DFT results

| Crystal | Space group | Method | E_form [eV per atom] |
|---|---|---|---|
| NaRh2SiP | I4mm, tetragonal | r2SCAN meta-GGA | -0.8 |
| Ca3Fe2Mo2O12 | P1 | r2SCAN+U | -2.4 |
| Sr (strontium) | R-3m, rhombohedral | r2SCAN meta-GGA | 0.0 |
| MgSnTe2 | P3m1, trigonal | r2SCAN+rVV10 | -0.6 |
| RbTlIn2Br8 | I-4 | r2SCAN+rVV10 | -1.2 |
| Rb2PaI5F | I4mm, tetragonal | r2SCAN+rVV10 | -1.8 |
| ordered Ba0.75Ca0.25Zn | P4/mmm, tetragonal | r2SCAN meta-GGA | -0.2 |
| CsRb2Au3Sb2 | R-3m, rhombohedral | r2SCAN+rVV10 | -0.5 |